First-principles data

We ran r²SCAN+D3(BJ) on Hg2Zn5S6Te (space group R3m) and found that its atomic volume is 22.2 Å^3/atom.